## lanthanum diantimonide (space group No. 64), (110) slab, 6.7 Å thick
DFT (PBE) results
surface energy σ: 0.62 J/m^2

## chalcopyrite silver aluminum selenide, (110) slab, 6.4 Å thick
DFT (r2SCAN) results
surface energy σ: 0.43 J/m^2

## sodium cuprate(III) (space group No. 12), (100) slab, 11.5 Å thick
DFT (PBE) results
surface energy σ: 0.23 J/m^2

## Nb2CN (space group No. 166), (11-20) slab, 4.7 Å thick
DFT (PBEsol) results
remark: doubtful: it includes the strain energy of another functional's geometry
surface energy σ: 3.11 J/m^2

## GeSi2N4 (space group No. 11), (001) slab, 13.6 Å thick
DFT (PBE) results
surface energy σ: 2.11 J/m^2

## ZrTiSi4 (space group F222), (110) surface, 4.3 Å film
DFT (LDA) results
remark: doubtful: it includes the strain energy of another functional's geometry
surface energy σ: 2.07 J/m^2

## molybdenum mononitride (space group No. 194), (10-10) slab, 7.4 Å thick
DFT (r2SCAN) results
surface energy σ: 2.29 J/m^2

## bct tin (space group No. 139), (100) slab, 6.0 Å thick
DFT (PBE) results
remark: doubtful: it includes the strain energy of another functional's geometry
surface energy σ: 0.38 J/m^2
measured: Sn (I41/amd): mean surface energy = 0.685 J/m² (solid-vapour, at the melting point)

## TiNbCN (space group No. 160), (11-20) slab, 7.7 Å thick
DFT (PBE) results
surface energy σ: 2.85 J/m^2

## PZT 50/50 (space group No. 38), (010) slab, 12.0 Å thick
DFT (r2SCAN) results
remark: doubtful: it includes the strain energy of another functional's geometry
surface energy σ: 0.86 J/m^2

## In3GaAlAs5 (space group No. 160), (11-20) slab, 6.3 Å thick
TPSS results
remark: doubtful: it includes the strain energy of another functional's geometry
surface energy σ: 0.51 J/m^2

## wurtzite ZnO (space group P63mc), (10-10) surface, 5.7 Å film
PBE+D3 results
remark: doubtful: it includes the strain energy of another functional's geometry
surface energy σ: 1.04 J/m^2

## Ru2Al3 (space group No. 139), (001) slab, 14.3 Å thick
PET-OMat-S (machine-learned potential) results
surface energy σ: 1.16 J/m^2

## CsCl-type YCu, (110) slab, 12.3 Å thick
DFT (PBE) results
surface energy σ: 1.06 J/m^2

## palladium monosilicide (space group No. 198), (001) slab, 9.8 Å thick
MACE-MPA-0 (machine-learned potential) results
surface energy σ: 0.74 J/m^2

## hexagonal tungsten mononitride (space group No. 187), (11-20) slab, 10.0 Å thick
PET-OMAD-S (machine-learned potential) results
surface energy σ: 1.88 J/m^2

## OsRuB4 (space group No. 25), (110) slab, 4.9 Å thick
PET-OMat-S (machine-learned potential) results
surface energy σ: 1.85 J/m^2

## SiGeN2O (space group No. 4), (100) slab, 4.8 Å thick
DFT (PBE) results
surface energy σ: 1.54 J/m^2

## AgAl (space group No. 166), (11-20) slab, 5.8 Å thick
PET-OMAD-S (machine-learned potential) results
surface energy σ: 1.13 J/m^2

## Re2SiGe (space group P21), (100) surface, 9.6 Å film
DFT (PBEsol) results
surface energy σ: 2.16 J/m^2

## CrTiCN (space group P4/mmm), (110) surface, 8.3 Å film
MACE-MPA-0 (machine-learned potential) results
surface energy σ: 1.28 J/m^2

## Hf6Al2CN (space group No. 12), (110) slab, 6.3 Å thick
revPBE results
remark: doubtful: it includes the strain energy of another functional's geometry
surface energy σ: 2.26 J/m^2

## fluorite-type PtAl2 (space group Fm-3m), (111) surface, 10.2 Å film
DFT (PBEsol) results
surface energy σ: 1.30 J/m^2

## MgCdZn2O4 (space group No. 38), (010) slab, 11.8 Å thick
PBEsol+D3 results
remark: doubtful: it includes the strain energy of another functional's geometry
surface energy σ: 2.65 J/m^2